We ran GGA-PBEsol on a TiPd2Sn(100) slab (space group I4/mmm) (4.3 Å film) and found that its calculated band gap is 0.00 eV.

When a scheelite-type CaMoO4(101) slab (space group I41/a) (14.2 Å film) is calculated with HSE06 hybrid DFT, the ionization potential (IP) is 7.27 eV.